First-principles data

Q: What does PBE give for GeTiO3 in Pm-3m (remark: doubtful)?
A: The m_e* is 0.28 m_e.

Task: estimate the PET-MAD-S 1.6 (machine-learned potential) result for SnCd2GeO6 in #146.
Answer: average volume per atom 12.1 A^3/atom

Task: estimate the PBE result for Ni3Pd in #123 (-2.4% uniaxial strain along [110]).
Answer: mean lateral strain ε_lat 0.954 %

Q: What does PBE give for AuNa3Cl4 in #139?
A: The formation enthalpy is -1.33 eV/atom.

Q: What does MACE-MPA-0 (machine-learned potential) give for MgCdTe2 in #156?
A: The formation enthalpy is -0.70 eV/atom.

Task: estimate the PBEsol result for Ni2CaP2 in #139.
Answer: c-axis resistivity scaling figure of merit (ρ_0λ) 9.749 10⁻¹⁶ Ω m²

Q: What does PBE give for CaGeCS in Pmm2?
A: The computed minimum vertical band gap is 0.564 eV.

Task: estimate the revPBE result for V2NbTaO10 in #6 (remark: doubtful: it includes the strain energy of another functional's geometry).
Answer: formation enthalpy -2.40 eV/atom

Task: estimate the PW91 result for NbLaBa2O6 in #12 (-3% biaxial strain in the (100) plane, other dimensions held).
Answer: m_e* 0.73 m_e

Q: What does PBEsol give for AlGa2InSe6 in #146 (+0.8% biaxial strain in the (0001) plane)?
A: The strain energy per atom is 1.217 meV atom⁻¹ and the mean in-plane stress σ_∥ (positive = tensile) is 1.119 GPa.

Task: estimate the PBEsol result for LaSbAl2O6 in #121.
Answer: formation enthalpy -2.76 eV/atom

Task: estimate the PBE+D4 result for FeB-type LaSi in Pnma (at 4 GPa).
Answer: DOS within ~0.2 eV of E_F 0.806 states/eV per atom